Calculated properties

Compound, Space group, Case, Method, Remark, Result
hcp nickel, -, "Si substitutional (SiNi), 1 out of 36", DFT (r2SCAN), -, substitution energy E_sub -1.5 eV
SnSc3CN, "P-3m1, No. 164", "neutral vacant Sc site (VSc) (next to 6 N), periodic cell with 36 atoms", r2SCAN+SOC, doubtful, mean density of states in a window of roughly ±0.4 eV centred on EF 0.325 states/eV per atom
wolframite InTaO4, P2/c, "Ca substituting for In, 1 in 4", DFT (LDA), doubtful: it includes the strain energy of another functional's geometry, substitution energy E_sub -1.3 eV
Ca-Sc-Zn compound CaSc2Zn9, "C2/m, No. 12", -, r2SCAN+D3(BJ)-ATM, -, mean density of states in a window of roughly ±0.4 eV centred on EF 0.522 states/eV per atom